Computed values

TaNbRu2 intermetallic [P4/mmm, tetragonal]; PET-MAD-S 1.6 (machine-learned potential); c44: 33.58 GPa; Hill-averaged Poisson ratio: 0.383; longitudinal sound velocity vl (polycrystalline): 4.578 km/s; S-wave velocity of the polycrystalline material: 1.997 km/s; θD from the mean sound velocity: 266.9 K
W2Cr2P3N [P3m1, trigonal]; PET-OMat-S (machine-learned potential); c44: 129.8 GPa; frequency of the highest optical mode at Γ in the computed cell: 464.2 1/cm; mixing energy relative to WCrN2 and WCrP2 in the P3m1 structure: 133.5 meV/atom; Hill-averaged Poisson ratio: 0.255; longitudinal sound velocity vl (polycrystalline): 5.819 km/s; S-wave velocity of the polycrystalline material: 3.337 km/s
ZrSiC2 [R3m]; PET-MAD-S 1.6 (machine-learned potential) (remark: doubtful: the cell is unstable against strain in DFT); c44: 29.35 GPa; Hill-averaged Poisson ratio: 0.327; longitudinal sound velocity vl (polycrystalline): 7.333 km/s; S-wave velocity of the polycrystalline material: 3.716 km/s; θD from the mean sound velocity: 521.9 K
Au3CuIn2 intermetallic [P4mm, tetragonal]; SevenNet-0 (machine-learned potential); c44: 14.29 GPa; Hill-averaged Poisson ratio: 0.458
Ni2PAs [P-6m2, hexagonal]; PET-OMat-S (machine-learned potential); c44: 54.93 GPa
iron nickel telluride (FeNiTe2) [P-3m1, trigonal]; PET-OMat-S (machine-learned potential); c44: 39.28 GPa; Hill-averaged Poisson ratio: 0.333; longitudinal sound velocity vl (polycrystalline): 4.521 km/s; S-wave velocity of the polycrystalline material: 2.261 km/s; θD from the mean sound velocity: 289.3 K
Zn3CdCl6Br2 [P3m1, trigonal]; PET-MAD-S 1.6+D3(BJ) (machine-learned potential); c44: 6.61 GPa; frequency of the highest optical mode at Γ in the computed cell: 265.1 1/cm
Na2TeO3 [P-3, trigonal]; MACE-MPA-0 (machine-learned potential); c44: 7.44 GPa; frequency of the highest optical mode at Γ in the computed cell: 713.5 1/cm; Hill-averaged Poisson ratio: 0.281; longitudinal sound velocity vl (polycrystalline): 3.665 km/s; S-wave velocity of the polycrystalline material: 2.022 km/s; θD from the mean sound velocity: 267.8 K